Relaxed structures from a DFT study of the reaction O-H* + BEt3 → O-BEt2* + C2H6 (first ligand exchange) on hydroxylated α-Al2O3(0001), with 15.3 bridging OH per nm²

They can include metastable forms, forms that only their symmetry keeps from distorting, and reference structures, such as a clean host or a free molecule. Many lattices were held, and may come from another functional. Learned potentials proposed many of the starting structures, and made any amorphous part.

A slab (49 Al, 1 B, 4 C, 30 H and 84 O atoms), relaxed in r2SCAN+rVV10 with the first 35 atoms held:
168
Lattice="12.5758 0 0 -6.2879 10.891 0 0 0 25" pbc="T T F"
Al 0.001 0 6
Al 8.085 1.556 6
Al 3.594 3.112 6
Al -0.897 4.668 6
Al 7.187 6.224 6
Al 2.696 7.78 6
Al -1.796 9.335 6
O 11.002 0.59 6.137
O 1.299 1.069 6.137
O 3.871 1.453 6.137
O 6.511 2.146 6.137
O 9.383 2.625 6.137
O -0.621 3.009 6.137
O 2.019 3.702 6.137
O 4.892 4.181 6.137
O 7.464 4.565 6.137
O -2.472 5.258 6.137
O 0.401 5.737 6.137
O 2.972 6.121 6.137
O 5.612 6.814 6.137
O -4.091 7.293 6.137
O -1.519 7.677 6.137
O 1.121 8.369 6.137
O 3.994 8.848 6.137
O 6.565 9.233 6.137
O -3.37 9.925 6.137
O -0.498 10.404 6.137
O 2.074 10.789 6.137
Al 5.391 1.038 7.002
Al 0.899 2.594 7.002
Al 8.984 4.149 7.002
Al 4.492 5.705 7.002
Al 0.001 7.261 7.002
Al -4.491 8.817 7.002
Al 3.594 10.373 7.002
Al 2.696 0.519 7.277
Al 10.78 2.075 7.277
Al 6.288 3.631 7.277
Al 1.798 5.188 7.28
Al -2.694 6.742 7.278
Al 5.39 8.298 7.279
Al 0.899 9.854 7.278
O 4.278 0.066 8.278
O 6.788 0.56 8.276
O 9.599 0.932 8.276
O -0.214 1.623 8.277
O 2.298 2.114 8.274
O 5.107 2.487 8.276
O 7.869 3.178 8.278
O 10.381 3.67 8.272
O 0.617 4.046 8.277
O 3.376 4.737 8.283
O 5.888 5.225 8.271
O 8.699 5.599 8.274
O -1.111 6.29 8.28
O 1.399 6.784 8.283
O 4.202 7.152 8.286
O 6.971 7.847 8.274
O -3.091 8.339 8.274
O -0.278 8.711 8.279
O 2.476 9.402 8.281
O 4.991 9.895 8.275
O -4.772 10.268 8.275
Al 0.002 0.001 9.148
Al 8.088 1.555 9.149
Al 3.596 3.11 9.147
Al -0.898 4.664 9.144
Al 7.184 6.222 9.144
Al -1.793 9.334 9.147
Al 2.693 7.783 9.163
Al 5.392 1.037 9.606
Al 0.899 2.593 9.606
Al 8.979 4.15 9.603
Al 4.482 5.707 9.613
Al 0.002 7.261 9.609
Al -4.491 8.82 9.602
Al 3.591 10.374 9.606
O 5.806 6.7 10.446
O 8.361 0.125 10.457
O 11.188 0.48 10.461
O 1.114 0.964 10.46
O 3.873 1.674 10.459
O 6.697 2.034 10.464
O 9.198 2.522 10.46
O -0.623 3.237 10.451
O 2.21 3.584 10.457
O 4.708 4.075 10.459
O 7.463 4.789 10.456
O -2.285 5.145 10.452
O 0.225 5.64 10.477
O 2.949 6.341 10.494
O 8.298 7.188 10.451
O -1.519 7.904 10.456
O 1.303 8.245 10.492
O 3.803 8.741 10.453
O 6.567 9.462 10.45
O -3.182 9.815 10.459
O -0.679 10.298 10.464
Al 2.698 0.515 11.384
Al 10.783 2.077 11.38
Al 6.293 3.631 11.382
Al 1.802 5.165 11.401
Al -2.702 6.743 11.366
Al 5.401 8.304 11.363
Al 0.907 9.853 11.385
Al 12.556 0.024 11.717
Al 8.065 1.578 11.716
Al 3.58 3.122 11.71
Al -0.917 4.693 11.705
Al 7.163 6.246 11.711
Al 2.69 7.792 11.75
Al -1.815 9.355 11.711
O 0.63 4.215 12.537
O 4.267 7.319 12.495
O 6.945 0.44 12.608
H 4.821 0.605 12.646
O 9.608 1.108 12.561
O -0.419 1.549 12.618
O 2.448 1.998 12.599
H 0.338 2.161 12.633
O 5.118 2.656 12.564
O 7.665 3.101 12.621
O -2.034 3.564 12.604
H 8.42 3.716 12.639
O 3.17 4.636 12.612
O 6.046 5.111 12.608
H 3.91 5.268 12.632
O 8.705 5.767 12.551
O -1.336 6.224 12.585
H -0.613 6.874 12.611
O 6.773 7.772 12.609
O -2.948 8.227 12.593
H 7.532 8.381 12.635
O -0.277 8.876 12.582
O 2.284 9.337 12.608
O 5.14 9.783 12.591
H 3.041 9.95 12.626
O -4.766 10.437 12.558
O -2.215 10.874 12.622
O 1.639 6.693 12.801
H 7.357 0.161 13.431
H 2.826 1.73 13.441
H -1.631 3.271 13.427
H 0.817 4.443 13.449
H 6.462 4.819 13.425
H 4.48 7.442 13.419
H -2.565 7.94 13.426
H 5.508 9.482 13.426
H 9.776 1.366 13.468
H 5.269 2.937 13.468
H 8.875 6.027 13.458
H -0.161 9.223 13.469
H -4.598 10.683 13.468
B 1.666 6.643 14.164
H -0.3 5.5 14.444
H 4.478 5.965 14.64
H 3.204 8.226 14.611
C 0.479 5.996 15.025
C 2.793 7.325 15.077
H -0.033 6.901 15.404
C 3.927 6.365 15.496
H 1.372 4.218 15.933
H 3.537 5.499 16.035
H 2.31 7.678 15.999
C 0.857 5.137 16.237
H 4.647 6.863 16.153
H -0.029 4.838 16.805
H 1.521 5.664 16.926
